Relaxed structures from a DFT study of Ta on Si's site at the C core of the basal 30° Shockley partial in SiC (P63mc)

They can include metastable forms and reference structures, such as a clean host or a free molecule. Learned potentials proposed many of the starting structures, and made any amorphous part.

The defect in the dipole's cell (C448Si447Ta, charge +1), relaxed in r2SCAN:
896
Lattice="19.1785 -20.1684 -0.681 18.2296 20.1684 0.7312 0 0 12.3107" pbc="T T T"
C 19.052 -2.834 0.15
Si 20.819 -2.2 0.127
C 10.179 -0.49 0.107
C 15.383 -0.33 0.07
C 17.268 -17.957 0.196
Si 20.829 -17.33 0.203
C 20.897 -5.353 0.239
Si 19.107 -4.729 0.223
C 24.432 -2.8 0.182
Si 15.489 -2.221 0.179
Si 26.208 -2.137 0.196
C 15.552 -15.435 0.287
C 20.886 -15.441 0.255
Si 19.111 -14.808 0.263
C 19.141 -12.913 0.292
C 24.5 -12.922 0.32
Si 15.585 -12.289 0.324
Si 20.924 -12.288 0.294
C 15.593 -10.404 0.322
C 20.932 -10.397 0.304
Si 17.369 -9.773 0.301
Si 22.713 -9.76 0.326
C 12.034 -7.895 0.35
C 17.362 -7.879 0.281
C 22.706 -7.86 0.318
Si 15.583 -7.262 0.293
Si 20.919 -7.244 0.282
C 15.561 -5.375 0.263
Si 13.782 -4.757 0.301
Si 24.473 -4.695 0.277
C 13.734 -2.86 0.257
C 13.806 -12.905 0.363
C 10.258 -10.393 0.424
C 26.288 -10.399 0.389
Si 12.038 -9.779 0.372
Si 10.255 -7.293 0.411
Si 26.284 -7.209 0.394
C 10.251 -5.416 0.415
C 26.28 -5.298 0.359
Si 10.225 -2.337 0.363
Si 28.071 -9.763 0.456
C 28.066 -7.853 0.48
Si 8.477 -4.809 0.506
Si 29.894 -4.697 0.545
C 31.672 -5.349 0.599
C 8.481 -2.937 0.563
C 29.939 -2.801 0.605
C 3.215 -2.847 0.673
Si 4.988 -2.225 0.663
Si 31.752 -2.191 0.692
C 5.057 -0.327 0.774
C 31.879 -0.297 0.839
Si 3.308 0.315 0.791
Si 8.623 0.277 0.77
Si 35.416 0.321 0.842
Si 30.141 0.344 0.911
C 3.422 2.204 0.885
C 8.836 2.143 1.033
C 30.202 2.242 1.026
Si 7.04 2.808 0.967
Si 33.737 2.845 0.964
C 7.086 4.696 1.01
Si 5.298 5.347 0.975
Si 7.11 7.868 1.049
Si 28.48 2.97 1.142
Si 10.705 5.32 1.145
Si 32.017 5.373 1.069
C 10.693 7.226 1.137
C 28.491 4.826 1.162
Si 26.71 5.418 1.239
C 26.709 7.296 1.23
Si 12.476 7.863 1.212
Si 28.488 7.901 1.17
C 12.466 9.759 1.22
Si 24.926 10.394 1.226
C 24.927 12.277 1.221
C 24.999 2.252 1.314
C 12.499 4.691 1.264
C 23.183 4.752 1.32
Si 16.081 5.353 1.327
Si 21.406 5.372 1.341
C 16.053 7.248 1.285
C 21.384 7.264 1.309
Si 17.83 7.877 1.304
Si 23.154 7.894 1.284
C 17.818 9.766 1.293
C 23.149 9.774 1.265
Si 14.25 10.394 1.264
Si 19.596 10.398 1.293
C 14.253 12.293 1.285
C 19.602 12.291 1.301
Si 12.472 12.926 1.251
Si 17.826 12.915 1.311
Si 23.156 12.902 1.271
C 17.851 14.804 1.343
C 23.171 14.787 1.304
Si 16.079 15.438 1.342
Si 21.405 15.427 1.341
Si 25.074 0.352 1.435
C 14.34 2.192 1.417
C 19.707 2.215 1.424
Si 12.528 2.795 1.357
Si 17.921 2.838 1.422
Si 23.225 2.864 1.369
C 17.867 4.726 1.356
C 16.13 17.334 1.404
Si 17.918 17.963 1.422
C 23.343 -0.298 1.522
Si 19.808 0.32 1.527
C 17.999 19.859 1.502
C 18.056 -0.322 1.562
Si 14.452 0.303 1.583
C 19.928 -17.959 1.728
Si 18.163 -17.328 1.744
C 16.392 -2.847 1.717
C 21.731 -2.823 1.689
Si 18.152 -2.211 1.675
Si 23.502 -2.181 1.686
C 12.655 -0.352 1.67
C 18.214 -15.439 1.797
Si 16.445 -14.806 1.825
Si 21.788 -14.811 1.804
C 21.818 -12.914 1.832
Si 18.251 -12.29 1.835
C 18.26 -10.402 1.839
Si 20.039 -9.767 1.839
C 14.696 -7.883 1.842
C 20.031 -7.872 1.823
Si 18.249 -7.254 1.813
C 18.226 -5.365 1.774
C 23.582 -5.334 1.818
Si 16.443 -4.741 1.783
Si 21.783 -4.718 1.772
C 27.206 -2.721 1.816
Si 12.828 -2.237 1.791
C 16.471 -12.913 1.854
Si 12.924 -12.278 1.912
Si 23.604 -12.29 1.857
C 12.928 -10.4 1.903
C 23.61 -10.394 1.872
Si 14.704 -9.775 1.864
Si 25.393 -9.756 1.918
C 25.388 -7.846 1.922
Si 12.916 -7.273 1.877
Si 23.597 -7.229 1.862
C 12.897 -5.385 1.857
Si 11.117 -4.776 1.942
Si 27.191 -4.653 1.904
Si 9.364 -9.78 1.971
C 9.361 -7.902 1.956
Si 7.586 -7.288 2.022
Si 28.965 -7.22 2.037
C 7.592 -5.412 2.049
C 11.073 -2.852 1.952
C 28.975 -5.316 2.053
Si 5.832 -4.758 2.11
Si 7.647 -2.266 2.141
Si 29.051 -2.159 2.145
Si 32.58 -4.721 2.162
C 5.866 -2.861 2.174
C 32.631 -2.824 2.23
Si 2.34 -2.21 2.224
Si 34.428 -2.201 2.27
C 7.768 -0.367 2.282
C 2.411 -0.314 2.306
Si 0.658 0.319 2.324
Si 5.989 0.293 2.317
Si 27.635 0.549 2.347
C 34.518 -0.306 2.37
Si 32.76 0.329 2.405
Si 4.333 2.827 2.445
C 29.273 -0.293 2.456
C 6.115 2.18 2.466
C 32.844 2.219 2.498
C 4.391 4.717 2.497
Si 31.091 2.86 2.567
C 9.793 4.657 2.644
C 31.125 4.749 2.614
Si 8 5.319 2.575
C 8.008 7.228 2.593
C 27.62 2.368 2.705
Si 9.782 2.746 2.652
Si 29.37 5.416 2.693
C 29.377 7.294 2.701
Si 9.793 7.859 2.663
C 9.787 9.761 2.686
Si 11.57 10.398 2.75
Si 25.852 2.917 2.824
C 25.828 4.79 2.797
Si 13.401 5.336 2.803
Si 24.055 5.395 2.843
C 13.377 7.235 2.765
C 18.722 7.255 2.849
C 24.043 7.28 2.82
Si 15.157 7.87 2.812
Si 20.495 7.883 2.845
Si 25.818 7.9 2.776
C 15.145 9.761 2.809
C 20.485 9.769 2.83
C 25.815 9.774 2.757
Si 16.926 10.395 2.83
Si 22.261 10.398 2.809
C 11.569 12.304 2.775
C 16.931 12.292 2.844
C 22.266 12.288 2.812
Si 15.152 12.917 2.833
Si 20.493 12.912 2.841
C 11.606 2.138 2.895
C 22.358 2.229 2.927
Si 15.245 2.827 2.945
Si 20.58 2.847 2.948
C 15.194 4.716 2.866
C 20.529 4.735 2.891
Si 18.749 5.362 2.887
C 15.177 14.809 2.865
C 20.514 14.8 2.874
Si 18.745 15.434 2.891
C 26.054 -0.247 2.989
Si 22.448 0.335 3.041
C 17.04 2.206 2.97
C 18.791 17.329 2.951
C 15.404 -0.335 3.112
C 20.701 -0.312 3.084
Si 17.154 0.312 3.076
C 19.052 -2.835 3.228
Si 15.496 -2.224 3.243
Si 20.817 -2.199 3.206
C 17.268 -17.957 3.273
Si 20.83 -17.331 3.28
C 20.886 -15.441 3.333
Si 19.111 -14.808 3.341
C 15.565 -5.379 3.337
C 20.897 -5.354 3.317
Si 19.107 -4.73 3.301
C 13.746 -2.87 3.313
C 24.448 -2.787 3.259
Si 26.236 -2.117 3.28
Si 11.788 0.254 3.277
C 15.552 -15.435 3.364
C 13.807 -12.905 3.44
C 19.141 -12.913 3.37
C 24.5 -12.922 3.398
Si 15.585 -12.29 3.4
Si 20.924 -12.288 3.372
C 15.594 -10.406 3.397
C 20.932 -10.398 3.381
Si 12.037 -9.781 3.448
Si 17.37 -9.774 3.378
Si 22.713 -9.762 3.404
C 12.034 -7.898 3.427
C 17.363 -7.881 3.357
C 22.706 -7.862 3.396
Si 15.585 -7.265 3.371
Si 20.919 -7.244 3.361
C 26.282 -5.298 3.435
Si 13.787 -4.764 3.372
Si 24.479 -4.689 3.354
C 10.257 -10.394 3.502
C 26.288 -10.401 3.467
Si 28.07 -9.763 3.533
Si 10.252 -7.299 3.48
Si 26.285 -7.208 3.471
C 10.246 -5.427 3.485
C 28.066 -7.852 3.557
Si 8.475 -4.803 3.585
Si 29.893 -4.698 3.628
Si 10.227 -2.324 3.591
C 31.672 -5.349 3.678
C 8.473 -2.926 3.651
C 3.213 -2.847 3.745
C 29.935 -2.802 3.695
Si 4.987 -2.225 3.731
Si 31.747 -2.187 3.777
C 5.059 -0.329 3.818
C 31.859 -0.293 3.936
Si 3.311 0.313 3.851
Si 8.586 0.266 3.877
Si 35.417 0.321 3.92
Si 30.101 0.352 4.007
C 3.422 2.203 3.962
Si 7.032 2.808 4.044
Si 33.737 2.846 4.041
C 8.812 2.141 4.113
C 30.204 2.24 4.11
C 7.082 4.697 4.088
Si 5.297 5.347 4.052
Si 32.018 5.373 4.147
Si 7.11 7.865 4.126
C 10.216 -0.512 4.15
Si 28.474 2.926 4.229
C 28.486 4.802 4.244
Si 10.704 5.305 4.21
C 10.692 7.217 4.21
Si 28.487 7.902 4.248
C 12.506 4.692 4.332
Si 26.712 5.412 4.318
C 26.709 7.292 4.308
Si 12.476 7.859 4.287
C 12.465 9.757 4.297
C 23.149 9.773 4.343
Si 14.25 10.393 4.342
Si 24.925 10.393 4.304
C 24.926 12.275 4.299
Si 12.472 12.926 4.329
Si 23.156 12.903 4.346
C 24.998 2.261 4.388
Si 12.545 2.801 4.42
Si 23.225 2.865 4.444
C 17.867 4.726 4.433
C 23.182 4.753 4.397
Si 16.082 5.352 4.403
Si 21.406 5.372 4.418
C 16.054 7.247 4.362
C 21.384 7.264 4.386
Si 17.83 7.877 4.382
Si 23.154 7.893 4.361
C 17.818 9.765 4.371
Si 19.596 10.397 4.371
C 14.253 12.293 4.362
C 19.602 12.291 4.379
Si 17.826 12.914 4.388
C 17.851 14.804 4.421
C 23.17 14.788 4.377
Si 16.079 15.438 4.42
Si 21.405 15.427 4.416
Si 25.113 0.369 4.496
C 14.362 2.192 4.487
C 19.708 2.215 4.502
Si 17.922 2.837 4.499
C 16.13 17.333 4.481
Si 17.916 17.963 4.5
C 18.049 -0.321 4.639
C 23.363 -0.289 4.583
Si 14.544 0.298 4.643
Si 19.804 0.32 4.605
C 17.997 19.859 4.581
C 12.852 -0.37 4.719
C 19.931 -17.96 4.806
Si 18.163 -17.329 4.822
Si 21.785 -4.716 4.848
C 16.389 -2.846 4.793
C 21.734 -2.82 4.765
Si 18.15 -2.21 4.752
Si 23.506 -2.174 4.758
C 18.215 -15.44 4.875
Si 16.445 -14.806 4.903
Si 21.787 -14.81 4.882
C 16.471 -12.913 4.932
C 21.818 -12.913 4.91
Si 18.251 -12.29 4.913
Si 23.605 -12.292 4.934
C 18.26 -10.403 4.917
Si 14.709 -9.782 4.941
Si 20.039 -9.768 4.917
C 14.708 -7.897 4.919
C 20.031 -7.872 4.901
Si 18.248 -7.255 4.891
Si 23.598 -7.229 4.938
C 12.931 -5.426 4.932
C 18.225 -5.366 4.852
C 23.583 -5.334 4.892
Si 16.442 -4.742 4.86
C 27.197 -2.731 4.897
Si 12.879 -2.267 4.86
Si 12.925 -12.278 4.989
C 12.93 -10.4 4.98
C 23.61 -10.396 4.951
Si 9.365 -9.78 5.049
Si 25.393 -9.757 4.996
C 9.362 -7.901 5.033
C 25.388 -7.846 5
Si 12.933 -7.295 4.953
Si 11.158 -4.85 5.005
Si 27.188 -4.656 4.983
C 11.173 -3.018 5
Si 7.586 -7.289 5.098
Si 28.965 -7.222 5.115
C 7.587 -5.415 5.123
C 28.973 -5.32 5.132
Si 5.825 -4.764 5.186
Si 32.582 -4.722 5.239
C 5.84 -2.874 5.25
Si 7.599 -2.26 5.201
Si 29.022 -2.147 5.224
C 32.636 -2.827 5.306
Si 2.344 -2.211 5.3
Si 34.431 -2.201 5.347
C 7.606 -0.364 5.304
C 2.423 -0.315 5.381
C 34.525 -0.306 5.446
Si 0.663 0.318 5.402
Si 5.92 0.301 5.384
C 29.161 -0.262 5.517
Si 32.772 0.331 5.474
C 6.101 2.186 5.545
Si 4.33 2.833 5.523
C 32.848 2.22 5.576
Si 31.095 2.863 5.641
C 4.388 4.72 5.575
Si 8.005 5.314 5.648
Si 9.807 2.742 5.706
C 9.8 4.653 5.717
C 31.127 4.751 5.691
C 8.01 7.223 5.671
Si 9.794 7.856 5.738
C 27.591 2.372 5.778
Si 29.371 5.418 5.763
C 13.377 7.235 5.841
C 29.378 7.295 5.776
C 9.787 9.759 5.762
C 25.815 9.774 5.835
Si 11.57 10.397 5.827
C 10.253 -0.526 5.903
Si 25.837 2.927 5.899
C 15.195 4.716 5.944
C 25.822 4.796 5.876
Si 13.402 5.336 5.878
Si 24.051 5.398 5.921
C 18.722 7.255 5.927
C 24.041 7.282 5.898
Si 15.157 7.87 5.889
Si 20.495 7.883 5.923
Si 25.817 7.899 5.853
C 15.144 9.761 5.886
C 20.486 9.769 5.908
Si 16.926 10.395 5.908
Si 22.261 10.398 5.887
C 11.569 12.303 5.853
C 16.931 12.291 5.922
C 22.266 12.288 5.889
Si 15.152 12.916 5.911
Si 20.493 12.912 5.918
C 15.178 14.807 5.943
C 25.947 -0.285 6.045
C 11.647 2.155 5.952
C 17.044 2.207 6.049
C 22.361 2.229 6.005
Si 15.25 2.828 6.019
Si 20.582 2.847 6.026
C 20.529 4.735 5.969
Si 18.749 5.361 5.965
C 20.515 14.8 5.951
Si 18.746 15.435 5.969
C 18.792 17.33 6.028
Si 22.459 0.335 6.11
Si 27.589 0.553 6.141
C 15.422 -0.333 6.21
C 20.708 -0.311 6.16
Si 11.886 0.265 6.168
Si 17.164 0.312 6.168
C 19.052 -2.834 6.306
C 24.431 -2.8 6.338
Si 15.505 -2.223 6.329
Si 20.819 -2.199 6.283
C 17.268 -17.957 6.352
Si 20.831 -17.331 6.359
C 15.552 -15.435 6.442
C 20.887 -15.442 6.41
Si 19.111 -14.808 6.419
C 19.141 -12.914 6.448
Si 20.925 -12.289 6.45
C 17.365 -7.882 6.436
Si 15.587 -7.267 6.448
Si 20.919 -7.244 6.438
C 15.569 -5.38 6.417
C 20.897 -5.353 6.394
Si 19.107 -4.73 6.379
Si 24.473 -4.695 6.432
C 13.758 -2.873 6.403
Si 26.208 -2.137 6.351
C 13.806 -12.905 6.519
C 24.503 -12.927 6.475
Si 15.585 -12.291 6.48
C 15.594 -10.407 6.478
C 20.933 -10.398 6.459
C 26.288 -10.402 6.544
Si 12.038 -9.782 6.527
Si 17.371 -9.774 6.456
Si 22.714 -9.761 6.481
C 12.036 -7.9 6.505
C 22.706 -7.861 6.473
Si 26.284 -7.209 6.549
C 26.28 -5.298 6.515
Si 13.792 -4.767 6.45
Si 10.258 -2.341 6.471
C 10.257 -10.394 6.58
Si 28.071 -9.764 6.611
C 28.066 -7.853 6.635
Si 10.254 -7.304 6.563
C 10.25 -5.436 6.559
Si 8.482 -4.805 6.644
Si 29.894 -4.697 6.701
C 8.494 -2.928 6.682
Si 8.665 0.229 6.737
C 31.672 -5.349 6.755
C 3.211 -2.849 6.826
C 29.939 -2.801 6.76
Si 4.984 -2.23 6.809
Si 31.752 -2.191 6.848
C 5.049 -0.333 6.909
Si 3.306 0.313 6.94
C 31.879 -0.297 6.995
Si 35.417 0.321 6.999
C 3.424 2.202 7.042
Si 30.141 0.344 7.067
Si 7.055 2.786 7.109
Si 33.737 2.845 7.12
Si 5.303 5.339 7.128
C 8.857 2.1 7.173
C 30.202 2.242 7.181
C 7.094 4.682 7.164
Si 32.017 5.373 7.225
Si 7.112 7.864 7.202
Si 28.48 2.97 7.297
C 28.491 4.826 7.318
Si 10.708 5.31 7.282
C 10.693 7.219 7.286
Si 28.488 7.9 7.326
C 12.507 4.695 7.41
Si 26.71 5.418 7.395
C 16.053 7.248 7.44
C 26.708 7.295 7.386
Si 12.476 7.86 7.364
Si 23.154 7.893 7.439
C 12.466 9.757 7.374
C 17.818 9.765 7.449
C 23.149 9.774 7.421
Si 14.25 10.393 7.419
Si 19.596 10.397 7.448
Si 24.926 10.393 7.382
C 14.253 12.293 7.44
C 24.927 12.276 7.378
Si 12.472 12.925 7.406
Si 23.155 12.9 7.425
C 24.998 2.252 7.47
Si 12.552 2.806 7.488
Si 23.224 2.864 7.525
C 17.867 4.726 7.512
C 23.182 4.752 7.476
Si 16.081 5.353 7.481
Si 21.405 5.371 7.496
C 21.384 7.263 7.464
Si 17.83 7.877 7.46
C 19.602 12.291 7.457
Si 17.826 12.914 7.466
C 17.851 14.804 7.498
C 23.169 14.784 7.456
Si 16.079 15.438 7.497
Si 21.404 15.425 7.495
Si 25.074 0.352 7.591
C 14.36 2.193 7.564
C 19.709 2.216 7.58
Si 17.923 2.838 7.577
C 16.13 17.334 7.56
Si 17.917 17.963 7.578
C 18.06 -0.321 7.722
C 23.342 -0.298 7.679
Si 14.505 0.301 7.713
Si 19.81 0.321 7.685
C 17.999 19.858 7.66
C 21.729 -2.822 7.846
Si 18.153 -2.21 7.833
Si 23.501 -2.181 7.842
C 12.749 -0.361 7.765
C 19.93 -17.96 7.884
Si 18.164 -17.329 7.899
C 18.226 -5.365 7.93
Si 16.444 -4.741 7.939
Si 21.783 -4.718 7.927
C 16.394 -2.846 7.876
Si 12.853 -2.251 7.927
C 18.215 -15.44 7.952
Si 16.445 -14.806 7.981
Si 21.791 -14.814 7.958
C 16.472 -12.914 8.01
C 21.82 -12.916 7.987
Si 18.252 -12.29 7.991
Si 23.606 -12.291 8.01
C 18.261 -10.402 7.995
C 23.61 -10.396 8.027
Si 14.705 -9.777 8.019
Si 20.039 -9.768 7.994
C 14.7 -7.887 7.997
C 20.031 -7.872 7.979
Si 12.921 -7.28 8.03
Si 18.249 -7.254 7.968
Si 23.597 -7.229 8.017
C 12.908 -5.396 8.009
C 23.581 -5.334 7.974
C 11.105 -2.898 8.044
C 27.206 -2.721 7.971
Si 12.924 -12.278 8.068
C 12.929 -10.4 8.059
Si 9.364 -9.78 8.128
Si 25.393 -9.757 8.073
C 9.363 -7.901 8.113
C 25.387 -7.846 8.077
Si 11.132 -4.799 8.067
Si 27.191 -4.653 8.06
Si 7.588 -7.284 8.176
Si 28.965 -7.221 8.192
C 7.596 -5.403 8.199
C 28.975 -5.316 8.208
Si 7.638 -2.3 8.241
Si 5.828 -4.766 8.261
Si 32.58 -4.721 8.318
C 5.859 -2.876 8.32
Si 29.051 -2.159 8.3
C 7.743 -0.431 8.259
C 32.631 -2.825 8.386
Si 2.343 -2.212 8.378
Si 34.429 -2.201 8.426
Si 5.987 0.281 8.433
C 2.419 -0.316 8.463
C 34.518 -0.306 8.526
Si 0.662 0.318 8.481
Si 27.634 0.549 8.503
C 29.273 -0.293 8.611
Si 32.76 0.329 8.56
C 6.135 2.168 8.621
Si 4.341 2.822 8.599
C 32.844 2.219 8.654
Si 31.091 2.86 8.722
C 4.397 4.712 8.652
Si 8.005 5.317 8.723
C 8.01 7.224 8.748
Si 9.823 2.753 8.779
C 9.803 4.66 8.789
C 31.125 4.749 8.77
Si 29.37 5.416 8.849
Si 9.795 7.857 8.815
C 9.787 9.759 8.839
C 27.62 2.368 8.86
C 13.377 7.236 8.919
C 29.377 7.294 8.857
Si 25.818 7.9 8.931
C 25.815 9.775 8.913
Si 11.57 10.397 8.904
C 11.569 12.303 8.93
C 11.651 2.159 9.03
Si 25.852 2.917 8.979
C 15.193 4.716 9.022
C 20.528 4.736 9.047
C 25.828 4.79 8.952
Si 13.401 5.338 8.956
Si 18.748 5.361 9.044
Si 24.055 5.395 8.999
C 18.721 7.255 9.005
C 24.043 7.28 8.975
Si 15.157 7.87 8.968
Si 20.494 7.883 9.001
C 15.144 9.761 8.964
C 20.485 9.769 8.986
Si 16.926 10.395 8.986
Si 22.261 10.398 8.965
C 16.931 12.292 9
C 22.266 12.287 8.967
Si 15.152 12.917 8.989
Si 20.493 12.911 8.996
C 15.177 14.808 9.021
C 20.514 14.799 9.029
Si 18.746 15.434 9.047
C 26.054 -0.247 9.144
C 17.041 2.207 9.126
C 22.357 2.229 9.083
Si 15.248 2.829 9.099
Si 20.579 2.847 9.105
C 18.793 17.329 9.107
C 20.7 -0.312 9.244
Si 17.154 0.312 9.239
Si 22.447 0.335 9.199
C 15.402 -0.331 9.277
Si 11.925 0.292 9.295
C 17.269 -17.957 9.429
Si 20.833 -17.333 9.435
C 19.05 -2.834 9.387
C 24.448 -2.787 9.414
Si 15.494 -2.222 9.402
Si 20.816 -2.199 9.364
Si 26.236 -2.117 9.435
C 15.553 -15.435 9.519
C 20.889 -15.443 9.488
Si 19.112 -14.809 9.496
C 19.142 -12.914 9.525
Si 20.925 -12.289 9.527
C 20.932 -10.398 9.537
Si 17.37 -9.773 9.533
C 17.363 -7.88 9.513
Si 15.584 -7.264 9.526
Si 20.918 -7.244 9.516
C 15.563 -5.376 9.493
C 20.896 -5.353 9.473
Si 13.785 -4.761 9.528
Si 19.106 -4.729 9.458
Si 24.479 -4.689 9.51
C 13.739 -2.864 9.474
C 13.807 -12.905 9.596
C 24.5 -12.921 9.553
Si 15.586 -12.29 9.556
C 15.594 -10.405 9.554
C 26.288 -10.4 9.621
Si 12.037 -9.778 9.604
Si 22.713 -9.762 9.559
C 12.034 -7.893 9.583
C 22.705 -7.862 9.551
Si 10.254 -7.291 9.636
Si 26.285 -7.209 9.626
C 10.251 -5.41 9.636
C 26.282 -5.298 9.59
Si 10.267 -2.399 9.649
C 10.257 -10.391 9.658
Si 28.071 -9.763 9.688
C 28.067 -7.853 9.712
Si 8.474 -4.798 9.737
C 10.392 -0.578 9.706
C 31.672 -5.349 9.833
Si 29.893 -4.698 9.783
C 8.477 -2.9 9.794
C 3.219 -2.846 9.901
C 29.935 -2.803 9.85
Si 4.997 -2.232 9.882
Si 31.747 -2.187 9.932
C 5.09 -0.333 9.971
Ta 8.655 0.229 10.02
Si 3.323 0.311 10.006
C 31.859 -0.293 10.091
Si 35.419 0.321 10.076
C 3.43 2.2 10.116
Si 30.101 0.352 10.162
Si 7.03 2.825 10.202
Si 33.738 2.845 10.196
C 7.085 4.705 10.243
Si 5.296 5.35 10.207
C 8.87 2.246 10.305
C 30.204 2.24 10.265
Si 32.018 5.373 10.302
Si 7.111 7.867 10.28
Si 28.474 2.927 10.384
C 28.486 4.802 10.399
Si 10.705 5.313 10.369
C 10.691 7.22 10.364
Si 12.476 7.86 10.443
Si 28.488 7.903 10.404
C 24.998 2.261 10.544
C 12.505 4.699 10.49
Si 26.712 5.413 10.473
C 16.052 7.247 10.518
C 21.384 7.264 10.542
C 26.71 7.293 10.463
Si 17.829 7.877 10.538
Si 23.154 7.894 10.516
C 12.465 9.757 10.453
C 17.818 9.765 10.527
C 23.149 9.774 10.498
Si 14.25 10.393 10.497
Si 19.596 10.397 10.526
Si 24.926 10.395 10.459
C 14.253 12.293 10.518
C 19.602 12.291 10.535
C 24.928 12.278 10.454
Si 12.472 12.926 10.484
Si 17.826 12.914 10.544
Si 23.156 12.901 10.502
C 23.171 14.785 10.533
C 14.358 2.196 10.645
Si 12.548 2.814 10.578
Si 23.225 2.865 10.6
C 17.865 4.726 10.59
C 23.182 4.753 10.553
Si 16.079 5.352 10.561
Si 21.406 5.372 10.573
C 17.851 14.804 10.576
Si 16.079 15.438 10.575
Si 21.406 15.426 10.572
C 16.131 17.333 10.637
C 23.363 -0.289 10.739
Si 25.113 0.369 10.651
C 19.705 2.215 10.659
Si 17.919 2.837 10.657
Si 17.918 17.963 10.656
C 18 19.858 10.737
C 18.041 -0.32 10.803
Si 14.525 0.304 10.807
Si 19.8 0.32 10.765
C 21.734 -2.82 10.92
Si 18.145 -2.21 10.911
Si 23.507 -2.174 10.914
C 12.803 -0.353 10.884
C 19.932 -17.961 10.96
Si 18.164 -17.33 10.977
C 18.216 -15.44 11.03
Si 21.787 -14.81 11.037
Si 18.247 -7.253 11.046
C 18.222 -5.364 11.008
C 23.583 -5.334 11.048
Si 16.438 -4.739 11.018
Si 21.785 -4.716 11.004
C 16.382 -2.842 10.955
Si 12.863 -2.253 11.02
Si 16.445 -14.806 11.059
C 16.471 -12.913 11.088
C 21.818 -12.913 11.065
Si 12.925 -12.277 11.144
Si 18.251 -12.29 11.068
Si 23.604 -12.289 11.09
C 12.929 -10.398 11.136
C 18.26 -10.402 11.072
C 23.61 -10.394 11.105
Si 14.707 -9.778 11.097
Si 20.038 -9.768 11.072
C 14.704 -7.892 11.074
C 20.029 -7.872 11.056
Si 12.929 -7.286 11.11
Si 23.598 -7.229 11.093
C 12.922 -5.412 11.09
Si 27.188 -4.656 11.138
C 27.197 -2.731 11.052
Si 9.366 -9.775 11.205
Si 25.393 -9.756 11.151
C 9.365 -7.892 11.19
C 25.388 -7.845 11.155
Si 11.151 -4.83 11.168
C 11.145 -2.974 11.165
Si 7.587 -7.286 11.254
Si 28.965 -7.222 11.27
C 7.59 -5.407 11.28
C 28.973 -5.32 11.287
Si 5.823 -4.769 11.342
Si 32.582 -4.722 11.394
C 5.84 -2.877 11.407
Si 7.603 -2.3 11.395
Si 29.022 -2.147 11.379
C 32.636 -2.827 11.461
Si 2.349 -2.211 11.456
Si 34.431 -2.201 11.502
C 2.433 -0.314 11.536
C 7.599 -0.423 11.625
C 34.525 -0.306 11.6
Si 0.668 0.318 11.556
Si 5.912 0.305 11.56
Si 32.771 0.331 11.629
C 29.161 -0.263 11.672
C 6.108 2.187 11.7
C 32.848 2.22 11.731
Si 4.328 2.835 11.679
C 4.39 4.721 11.73
Si 31.095 2.863 11.796
C 31.127 4.751 11.847
Si 8.004 5.327 11.81
C 8.008 7.231 11.827
C 27.591 2.372 11.933
Si 9.815 2.793 11.902
C 9.804 4.685 11.89
Si 29.372 5.419 11.918
C 29.378 7.295 11.931
Si 9.794 7.859 11.895
C 9.788 9.76 11.918
C 25.822 4.797 12.031
Si 13.397 5.335 12.041
C 13.375 7.235 11.999
Si 15.156 7.869 12.046
Si 25.818 7.901 12.008
C 15.144 9.761 12.042
C 25.817 9.777 11.99
Si 11.57 10.398 11.982
Si 22.262 10.399 12.043
C 11.569 12.303 12.008
C 22.267 12.288 12.045
C 11.632 2.174 12.108
Si 25.838 2.927 12.054
C 15.19 4.716 12.103
C 20.529 4.735 12.124
Si 18.748 5.361 12.121
Si 24.052 5.399 12.076
C 18.722 7.255 12.083
C 24.042 7.283 12.053
Si 20.495 7.883 12.079
C 20.486 9.769 12.063
Si 16.926 10.395 12.063
C 16.931 12.291 12.078
Si 15.152 12.916 12.066
Si 20.494 12.912 12.074
C 15.178 14.808 12.098
C 20.516 14.801 12.107
Si 18.747 15.435 12.125
C 25.948 -0.285 12.2
C 17.035 2.207 12.208
C 22.361 2.229 12.16
Si 15.24 2.828 12.183
Si 20.581 2.847 12.182
C 18.796 17.33 12.184
C 20.708 -0.312 12.315
Si 11.829 0.295 12.331
Si 17.144 0.313 12.33
Si 22.459 0.335 12.266
Si 27.59 0.553 12.296
